formula & space group & experiment & method & result \\
\hline
KSc$_{4}$GeS$_{4}$ & R$\bar{3}$m, no. 166 & - & r²SCAN & crystallographic density D$_{x}$ 3.40 g cm⁻³; decomposition energy (negative if stable) 27 meV per atom; cohesive energy 5.11 eV/atom; electronic DOS g(E$_{F}$) 0.31 per eV per atom \\
PtSnTe & P213 & - & r²SCAN & crystallographic density D$_{x}$ 10.46 g cm⁻³; decomposition energy (negative if stable) 14 meV per atom; cohesive energy 4.29 eV/atom \\
NaAlSi$_{2}$As$_{4}$ & I$\bar{4}$, no. 82 & - & r²SCAN & crystallographic density D$_{x}$ 3.63 g cm⁻³; decomposition energy (negative if stable) 145 meV per atom; cohesive energy 3.41 eV/atom \\
Zr2MoCN & No. 129 & - & r²SCAN & crystallographic density D$_{x}$ 7.59 g cm⁻³; decomposition energy (negative if stable) 46 meV per atom; cohesive energy 7.06 eV/atom \\
AgHg$_{2}$AlO$_{4}$ & P$\bar{4}$2$_{1}$c, no. 114 & - & r2SCAN+rVV10 & crystallographic density D$_{x}$ 8.77 g cm⁻³; decomposition energy (negative if stable) 121 meV per atom; cohesive energy 3.69 eV/atom \\
CuZn$_{5}$S$_{5}$Cl & Pmc2$_{1}$, no. 26 & - & r2SCAN+rVV10 & crystallographic density D$_{x}$ 4.18 g cm⁻³; decomposition energy (negative if stable) 37 meV per atom; cohesive energy 3.32 eV/atom \\
CaIrO$_{3}$ & P2$_{1}$/c, no. 14 & - & r²SCAN & crystallographic density D$_{x}$ 8.20 g cm⁻³; decomposition energy (negative if stable) 47 meV per atom; cohesive energy 5.40 eV/atom \\
InPO4 & P21/c & InPO4 (Cmcm): density 4.9 g/cm³ & r2SCAN+rVV10 & crystallographic density D$_{x}$ 4.60 g cm⁻³; decomposition energy (negative if stable) 72 meV per atom; cohesive energy 5.14 eV/atom \\
SmIr2Si2 & I4/mmm & - & r²SCAN & crystallographic density D$_{x}$ 11.72 g cm⁻³; decomposition energy (negative if stable) -97 meV per atom; electronic DOS g(E$_{F}$) 0.38 per eV per atom \\
Zr$_{8}$Pb$_{5}$C$_{6}$ & R3m, no. 160 & - & r²SCAN & crystallographic density D$_{x}$ 8.73 g cm⁻³; decomposition energy (negative if stable) 15 meV per atom; cohesive energy 6.30 eV/atom; electronic DOS g(E$_{F}$) 0.30 per eV per atom \\
LaBi$_{7}$Fe$_{6}$(BO$_{3}$)$_{14}$ & R$\bar{3}$, no. 148 & - & r2SCAN+U & crystallographic density D$_{x}$ 5.88 g cm⁻³ \\
BaY$_{2}$O$_{4}$ & Pnma, no. 62 & - & r²SCAN & crystallographic density D$_{x}$ 5.77 g cm⁻³; decomposition energy (negative if stable) -29 meV per atom; cohesive energy 6.68 eV/atom \\
TlScSiSeS$_{3}$ & P2$_{1}$, no. 4 & - & r²SCAN & crystallographic density D$_{x}$ 4.47 g cm⁻³; decomposition energy (negative if stable) 23 meV per atom; cohesive energy 4.36 eV/atom \\
HfW$_{6}$O$_{12}$ & R$\bar{3}$, no. 148 & - & r²SCAN & crystallographic density D$_{x}$ 10.37 g cm⁻³; cohesive energy 6.77 eV/atom; electronic DOS g(E$_{F}$) 0.048 per eV per atom \\
Rh$_{2}$GaAs & P2$_{1}$, no. 4 & - & r2SCAN+rVV10 & crystallographic density D$_{x}$ 10.05 g cm⁻³; decomposition energy (negative if stable) 108 meV per atom; cohesive energy 4.97 eV/atom; electronic DOS g(E$_{F}$) 0.15 per eV per atom \\
RbKPdTeO5 & Pmmn & - & r²SCAN & crystallographic density D$_{x}$ 5.35 g cm⁻³; decomposition energy (negative if stable) 5 meV per atom; cohesive energy 3.79 eV/atom \\